DFT results

Compound  Space group  Method  Shortest distance from Pb to its first shell of neighbours [Å]  Longest distance from Pb to its first shell of neighbours [Å]
PbSn$_{6}$Si$_{3}$  Cm  DFT-r2SCAN  2.700  2.903
NbLaPb$_{2}$O$_{6}$  C2/m  DFT-PBE  2.480  2.555
MgPbGe2N4  Cm  DFT-PBE  2.332  2.420
Pb6S5Se  C2/m  DFT-r2SCAN  2.962  3.052